Computed values

| Formula | Symmetry | Functional | Colour parameter L* | a* coordinate in CIELAB color space | b* value | C*_ab |
|---|---|---|---|---|---|---|
| TbIrSi₃ | I4mm, No. 107 | DFT-r2SCAN | 78 | 2 | 0.00 | 2 |